Simulation summary

| Compound | System | Method | Remark | Ground-state QTAIM charge of Pt [e] | Pt Bader charge (core-hole state, incl. hole charge) [e] | Range of initial-state Pt 4f7/2 core-level shifts among like atoms (max − min) [eV] |
|---|---|---|---|---|---|---|
| bare Pt(111) | surface Pt atom (bonded to 9 Pt, and to In of the adsorbate; level with the adsorbate-free surface's top heavy atom; one of 3 alike) beside reacted InMe3 (split into CH3In (on Pt) and 2 × CH3 (on Pt)), coverage 0.94 per nm² | r²SCAN on r²SCAN+rVV10 geometries | other products may be lower | -0.22 | -0.13 | 0.07 |